{"compound": "U4ReOsAl6", "space_group": "P-3m1", "system": "+4.5% uniaxial strain along [0001], other dimensions held", "method": "DFT (PBEsol)", "calculated E_gap [eV]": 0.0}
{"compound": "FeCoPtNi", "space_group": "Pmmm", "method": "PET-OMat-S (machine-learned potential)", "mean atomic volume [Å³ per atom]": 12}
{"compound": "MgZnMo2N4", "space_group": "P-3m1", "method": "HSE06 hybrid DFT", "calculated minimum direct band gap [eV]": 2.604}
{"compound": "Mg4La4Zn3CdIn4", "space_group": "P-43m", "method": "DFT (PBEsol)", "Voigt-Reuss-Hill Poisson ratio ν_VRH": 0.339, "aggregate compressional wave velocity VP [km/s]": 3.612, "transverse sound velocity vt of the polycrystalline aggregate [km/s]": 1.785, "θD from the mean sound velocity [K]": 206.5}
{"compound": "AgScInAl", "space_group": "Pmmm", "method": "HSE06 hybrid DFT", "calculated E_gap [eV]": 0.0}
{"compound": "InP", "system": "+6.75% shear strain between [001] and [110]", "method": "PBEsol+D3", "calculated minimum direct band gap [eV]": 0.422, "experiment": "unstrained InP (F-43m): band gap 1.41 eV"}
{"compound": "Zr2TiVS8", "space_group": "P-3m1", "method": "rev-vdW-DF2", "ΔHf [eV atom⁻¹]": -1.4}
{"compound": "W3S2Se2Te2", "space_group": "P3m1", "system": "at 0.5 GPa", "method": "r2SCAN+D3(BJ)", "mean atomic volume [Å³ per atom]": 21}
{"compound": "ScGa2Sb3As6", "space_group": "P3m1", "method": "HSE06+D3(BJ)", "remark": "doubtful: it includes the strain energy of another functional's geometry", "ΔHf [eV atom⁻¹]": -0.1}
{"compound": "TiZr3S4Se4", "space_group": "P3m1", "system": "-0.5% uniaxial strain along [1-100]", "method": "HSE06+D3", "calculated minimum direct band gap [eV]": 0.987, "elastic strain energy [meV per atom]": 0.276, "uniaxial tensile stress (negative in compression) [GPa]": -0.617}
{"compound": "Hg2MgZnSe4", "space_group": "Ama2", "method": "DFT (PBEsol)", "energy per atom referenced to the I-4 atomic arrangement [meV per atom]": -0.357}
{"compound": "BeHgGe2P4", "space_group": "Aem2", "method": "r2SCAN meta-GGA", "mean atomic volume [Å³ per atom]": 20}